DFT results

Task: estimate the HISS result for CdHgSSe (space group P3m1, no. 156).
Answer: computed band-gap energy 0.87 eV

Q: What does DFT (PBEsol) give for ZnHg4Te5 (space group R3m)?
A: The computed band-gap energy is 0.00 eV.

Q: What does DFT (PBEsol) give for SnPbAuCl7 (space group P1, no. 1) (remark: doubtful)?
A: The electron band mass is 1.78 m0.

Q: What does DFT (PBEsol) give for gamma-TaNO ((100)-plane biaxial strain: -1.2%)?
A: The minimum optical phonon frequency ω_min at the Γ point (imaginary modes negative) is 70.88 1/cm, the average high-frequency dielectric constant is 7.466 and the n∞ (orientational average) is 2.732.